1. rhombohedral Hg7S3SeTe3 in R3m, No. 160: Stillinger-Weber (force field) B0 51 GPa
2. monoclinic TlPS2Se2 in C2, No. 5: PBEsol B0 19 GPa